First-principles data

## h-BN, N antisite on the B site adjacent to O on the N site, at the measured lattice, charge +1, Cs symmetry
HSE06 hybrid DFT results
mean distance from N to 2 N neighbours (for the defect's N): 1.308 Å
mean distance from O to 2 B neighbours (for the defect's O): 1.377 Å